First-principles data

cubic Ga7AlAs8 (gallium aluminum arsenide) (No. 216), Mo replacing Al, ordered alloy; DFT-r2SCAN (remark: this charge state isn't settled); nearest-neighbour Mo–As distance, charge state 0: 2.49 angstrom; Mo off-site displacement, q = 0: 0.07 angstrom